crystal  system  theory  remark  result
reaction [RhCl4(H2O)2]⁻ + Cl⁻ ⇌ [RhCl5(H2O)]²⁻ + H2O in aqueous solution  -  PBE0-D3(BJ)/SMD//B3LYP-D4 with 12 explicit outer waters  the same calculation in ωB97M-V/SMD missed its lab check; the method's mean absolute error on like measurements is 2.2 log units  log K for binding at 25 °C -1.1
the aqueous equilibrium [SnCl3]⁻ + Cl⁻ ⇌ [SnCl4]²⁻  -  DLPNO-CCSD(T)/CBS//B3LYP-D4 plus ωB97M-V/SMD solvation with no outer waters  the same calculation in ωB97M-V/SMD missed its lab check; the method's mean absolute error on like measurements is 9.5 log units  log K for binding at 25 °C -2.2
aqueous complexation of [Au(H2O)4]³⁺ with the dianion C2O4²⁻ yielding [Au(C2O4)(H2O)2]⁺ plus 2 H2O  ligand, in any protonation state: oxalate  r2SCAN-D4/SMD//B3LYP-D4 with 12 explicit outer waters  the same calculation in ωB97M-V/SMD missed its lab check; the method's mean absolute error on like measurements is 1.9 log units  log K for binding at 25 °C 13.6
the aqueous equilibrium [Bi(H2O)8]³⁺ + C3H3N2⁻ ⇌ [Bi(C3H4N2)(OH)(H2O)5]²⁺ + 2 H2O  ligand, in any protonation state: imidazole  r2SCAN-D4/SMD//B3LYP-D4 with no outer waters  the same calculation in ωB97M-V/SMD missed its lab check; the method's mean absolute error on like measurements is 8.8 log units  log K for binding at 25 °C 21.5
formation of [Pb(C2H7NO)(H2O)4]²⁺ from [Pb(H2O)6]²⁺ and C2H7NO with release of 2 H2O in aqueous solution  ligand, in any protonation state: ethanolamine  LC-ωPBE-D3(BJ)/SMD//B3LYP-D4 with no outer waters  the same calculation in ωB97M-V/SMD missed its lab check; the method's mean absolute error on like measurements is 8.8 log units  log K for binding at 25 °C 6.8
formation of dissolved [Zn(HCO3)(OH)(H2O)4] from [Zn(H2O)6]²⁺ and CO3²⁻ in water with release of H2O  ligand, in any protonation state: carbonate  PBE0-D3(BJ)/SMD//B3LYP-D4 with 12 explicit outer waters  the same calculation in ωB97M-V/SMD missed its lab check; the method's mean absolute error on like measurements is 2.2 log units  log K for binding at 25 °C 5.7
the aqueous equilibrium [VF4(H2O)2]⁻ + F⁻ ⇌ [VF5(H2O)]²⁻ + H2O  -  r2SCAN-D4/SMD//B3LYP-D4 with 12 explicit outer waters  the same calculation in ωB97M-V/SMD missed its lab check; the method's mean absolute error on like measurements is 1.9 log units  log K for binding at 25 °C 1.6
complexation reaction [Ag(H2O)5]⁺ + C3H2O4²⁻ → [Ag(C3H2O4)(H2O)2]⁻ + 3 H2O in water  ligand, in any protonation state: malonate  LC-ωPBE-D3(BJ)/SMD//B3LYP-D4 with no outer waters  the same calculation in ωB97M-V/SMD missed its lab check; the method's mean absolute error on like measurements is 8.8 log units; a structure keeps a stray imaginary mode  log K for binding at 25 °C 7.7
formation of [Hg(C2H3N3)(OH)(H2O)2]⁺ from [Hg(H2O)6]²⁺ and C2H2N3⁻ with release of 3 H2O in aqueous solution  ligand, in any protonation state: 1,2,4-triazole  PBE0-D3(BJ)/SMD//B3LYP-D4 with 12 explicit outer waters  the same calculation in ωB97M-V/SMD missed its lab check; the method's mean absolute error on like measurements is 2.2 log units  log K for binding at 25 °C 14.3
binding of I⁻ to [Co(H2O)6]²⁺ in aqueous solution to form [CoI(H2O)5]⁺ and H2O  -  ωB97M-V/C-PCM//B3LYP-D4 with no outer waters  the same calculation in ωB97M-V/SMD missed its lab check  log K for binding at 25 °C 3.2
the aqueous equilibrium [Ni(H2O)6]²⁺ + H2P2O7²⁻ ⇌ [Ni(H2P2O7)(H2O)5] + H2O  ligand, in any protonation state: pyrophosphate  ωB97M-V/SMD//B3LYP-D4 with 12 explicit outer waters  this method missed its lab check; the method's mean absolute error on like measurements is 1.8 log units  log K for binding at 25 °C 5.3; standard molar Gibbs energy of reaction at 25 °C -30.2 kJ mol⁻¹
ligand exchange reaction [In(H2O)6]³⁺ + C7H5O2⁻ → [In(C7H5O2)(H2O)5]²⁺ + H2O in water  ligand, in any protonation state: benzoate  PBE0-D3(BJ)/SMD//B3LYP-D4 with 12 explicit outer waters  the same calculation in ωB97M-V/SMD missed its lab check; the method's mean absolute error on like measurements is 2.2 log units  log K for binding at 25 °C 4.2
the aqueous equilibrium [Cu(H2O)4]⁺ + C3H3N2⁻ ⇌ [Cu(C3H4N2)(OH)] + 3 H2O  ligand, in any protonation state: pyrazole  ωB97M-V/SMD//B3LYP-D4 with 12 explicit outer waters plus a DLPNO-CCSD(T) correction found without them  the same calculation in ωB97M-V/SMD missed its lab check; the method's mean absolute error on like measurements is 2.3 log units  log K for binding at 25 °C 14.9
formation of dissolved [Zn(C4H4O4)(H2O)5] from [Zn(H2O)6]²⁺ and C4H4O4²⁻ in water with release of H2O  ligand, in any protonation state: succinate  LC-ωPBE-D3(BJ)/SMD//B3LYP-D4 with no outer waters  the same calculation in ωB97M-V/SMD missed its lab check; the method's mean absolute error on like measurements is 8.8 log units  log K for binding at 25 °C 10.5
reaction [Ag(H2O)5]⁺ + C2H3O2⁻ ⇌ [Ag(C2H3O2)(H2O)2] + 3 H2O in aqueous solution  ligand, in any protonation state: acetate  ωB97M-V/SMD//B3LYP-D4 with no outer waters  this method missed its lab check; the method's mean absolute error on like measurements is 8.1 log units; a structure keeps a stray imaginary mode  log K for binding at 25 °C 5.4; standard molar Gibbs energy of reaction at 25 °C -30.9 kJ mol⁻¹
the aqueous equilibrium [Ag(CN)(H2O)2] + CN⁻ ⇌ [Ag(CN)2]⁻ + 2 H2O  ligand, in any protonation state: cyanide  PBE0-D3(BJ)/SMD//B3LYP-D4 with no outer waters  the same calculation in ωB97M-V/SMD missed its lab check; the method's mean absolute error on like measurements is 8.8 log units  log K for binding at 25 °C 18.5
the aqueous equilibrium [Ga(H2O)6]³⁺ + I⁻ ⇌ [GaI(H2O)5]²⁺ + H2O  -  r2SCAN-D4/SMD//B3LYP-D4 with no outer waters  the same calculation in ωB97M-V/SMD missed its lab check; the method's mean absolute error on like measurements is 8.8 log units  log K for binding at 25 °C 4.7
complexation reaction [Cu(H2O)4]⁺ + C3H5NO2S²⁻ → [Cu(C3H5NO2S)(H2O)]⁻ + 3 H2O in water  ligand, in any protonation state: L-cysteinate  ωB97M-V/SMD//B3LYP-D4 with 12 explicit outer waters plus a DLPNO-CCSD(T) correction found without them  the same calculation in ωB97M-V/SMD missed its lab check; the method's mean absolute error on like measurements is 2.3 log units  log K for binding at 25 °C 15.9
ligand exchange reaction [Au(H2O)4]³⁺ + NO3⁻ → [Au(NO3)(H2O)3]²⁺ + H2O in water  ligand, in any protonation state: nitrate  r2SCAN-D4/SMD//B3LYP-D4 with no outer waters  the same calculation in ωB97M-V/SMD missed its lab check; the method's mean absolute error on like measurements is 8.8 log units  log K for binding at 25 °C 14.3
the aqueous equilibrium [PtCl(H2O)3]⁺ + Cl⁻ ⇌ [PtCl2(H2O)2] + H2O  -  r2SCAN-D4/SMD//B3LYP-D4 with no outer waters  the same calculation in ωB97M-V/SMD missed its lab check; the method's mean absolute error on like measurements is 8.8 log units  log K for binding at 25 °C 16.0
the aqueous equilibrium [In(H2O)6]³⁺ + NH3 ⇌ [In(NH3)(H2O)5]³⁺ + H2O  -  r2SCAN-D4/SMD//B3LYP-D4 with no outer waters  the same calculation in ωB97M-V/SMD missed its lab check; the method's mean absolute error on like measurements is 8.8 log units  log K for binding at 25 °C 9.0
ligand exchange [Cu(H2O)4]⁺ + NH2OH → [Cu(NH2OH)(H2O)3]⁺ + H2O in water  ligand, in any protonation state: hydroxylamine  PBE0-D3(BJ)/SMD//B3LYP-D4 with no outer waters  the same calculation in ωB97M-V/SMD missed its lab check; the method's mean absolute error on like measurements is 8.8 log units  log K for binding at 25 °C 5.7
formation of [Zn(C6H5N3)(H2O)5]²⁺ from [Zn(H2O)6]²⁺ and C6H5N3 in aqueous solution with release of H2O  ligand, in any protonation state: benzotriazole  r2SCAN-D4/SMD//B3LYP-D4 with no outer waters  the same calculation in ωB97M-V/SMD missed its lab check; the method's mean absolute error on like measurements is 8.8 log units  log K for binding at 25 °C -0.4
binding of F⁻ to [InF(H2O)5]²⁺ in aqueous solution to form [InF2(H2O)4]⁺ and H2O  -  ωB97M-V/SMD//B3LYP-D4 with no outer waters  this method missed its lab check; the method's mean absolute error on like measurements is 8.1 log units; a structure keeps a stray imaginary mode  log K for binding at 25 °C 18.2; standard molar Gibbs energy of reaction at 25 °C -104.1 kJ mol⁻¹